{"formula": "KNaIn2I2Br2", "sg": "P2/m, #10", "xc": "PBEsol+SOC", "remark": "doubtful: it includes the strain energy of another functional's geometry", "mixing energy relative to KNaIn2I4 and KNaIn2Br4 in the P2/m structure [meV per atom]": 9.627}